First-principles data

[BLYP+D3] SnSSe (P3m1), P_Se defect (site 4 of 4), 8.33% P substitution (remark: doubtful): M_tot per cell = 1 μ_B
[PET-MAD-S 1.6 (machine-learned potential)] In₂Ga₃AsSb₄ (R3m): elastic Debye temperature θD = 232.6 K
[LDA] CoAl₆Ge₂ (P31m), neutral Vac_Al defect (10-fold site), 27-atom simulation cell: density of states within about 0.4 eV of the Fermi energy = 0.316 states/eV per atom
[r²SCAN+rVV10] (010) Sr₂CoReO₆ surface (P2₁/c), 5.5 Å thick (remark: not the ground state): magnetization M = 0.40 μB/atom
[rVV10] MgPbBr₄ (P2/m), 2D form, 2-layer slab: CBM effective mass = 0.37 m_0
[HISS] (100) Cs₂HgSnTe₄ surface (I4̄2m), 4.5 Å thick: electron affinity (EA) = 3.23 eV
[B3LYP] Ag₂CdSnSe₄ (Pm) (remark: doubtful): calculated maximum gap around the Fermi energy = 0.318 eV, calculated ε(lowest unoccupied) − ε(highest occupied) = 0.318 eV
[HSE06] Fe₃B (triiron boride) (Pnma), (010) slab, 13.0 Å thick: magnetization M = 1.98 μB/atom
[MS0] P (phosphorus) (Amm2): calculated maximum gap around the Fermi energy = 1.385 eV, calculated ε(lowest unoccupied) − ε(highest occupied) = 1.385 eV [measured: P (A17, Cmce): band gap 0.3 eV]
[HSE06] SrRh₂As₂ (P2₁/c): calculated energy gap = 0.00 eV
[HSE06] (100) LaMn₂SiN surface (Cmcm), 7.6 Å thick (remark: not the ground state): magnetization M = 1.32 μB/atom
[HSE06] (101̄1) PtCu₆ surface (R3̄m), 6.9 Å thick: calculated energy gap = 0.00 eV
[r2SCAN] Ba₃NiO₄ (R3̄c), Ta_Ni defect, 1 in every 4 substituted: M_tot per cell = 5 μ_B, maximum local spin moment = 1.305 μ_B
[SCAN+rVV10] ThSi2-type yttrium disilicide, Nb_Si defect, 1 in every 20 substituted (remark: doubtful: it includes the strain energy of another functional's geometry): substitution energy E_sub = 0.67 eV
[HSE06] CoAl₃ (P4₂/mnm) (remark: doubtful: it includes the strain energy of another functional's geometry): formation energy = -0.31 eV/atom [measured: CoAl3 (phase not stated): formation enthalpy -36.4 kcal/mol (298 K)]
[HSE06] Rb4Au2O (C2/m), (010) surface, 4.3 Å film: surface formation energy = 0.11 J m⁻²
[BLYP] In₅GaP₅As (Pmm2), neutral Vac_In defect (site 3 of 5), 24-atom simulation cell, with respect to the elemental phases (remark: doubtful: it includes the strain energy of another functional's geometry): formation energy = 3.29 eV
[r2SCAN] (100) Fe₅Ga surface (C2/m), 6.9 Å thick: WF = 4.03 eV
[optPBE-vdW] (101) Fe₄Co₃ surface (I4/mmm), 8.3 Å thick: WF = 4.29 eV
[LDA] MgCd2Sn3O6 (P1), P substituting for O (next to 2 Cd and 2 Sn), 1 in 12: M_tot per cell = 1 μ_B, maximum local spin moment = 0.361 μ_B
[LDA] Sn₂O₃ (tin sesquioxide) (R3̄), 2D form, 2-layer slab: CBM effective mass = 0.92 m_0
[r2SCAN] SrLa3Al8 (Cm), neutral La vacancy (next to 12 Al, 1 La and 3 Sr), 36-atom cell: average nearest-neighbor outward relaxation at the defect site = -0.007 angstrom, max. displacement of host atoms = 0.287 angstrom
[PBEsol+SOC] CaPtGa2, (010) film, about 10 Å thick, with Ba for the outermost Ca (remark: doubtful): density of states within about 0.2 eV of the Fermi energy = 0.503 states/eV per atom
[PBEsol] (010) Zr₃MoRu₂Si₃ surface (Amm2), 17.7 Å thick: WF = 4.01 eV